Computed values

| crystal | case | theory | remark | average Bader charge per La atom [e] | average Bader charge per Hf atom [e] | average Bader charge per V atom [e] | average Bader charge per O atom [e] |
|---|---|---|---|---|---|---|---|
| lanthanum and vanadium co-doped tetragonal-phase HfO2 (P42/nmc), at 6.25% and 6.25% of cation sites, respectively | σ = 0, single SQS configuration, Hf28La2V2O64 | r2SCAN+rVV10 | the tetragonal cell is distorted, and is tetragonal only on average | 2.16 | 2.73 | 2.32 | -1.34 |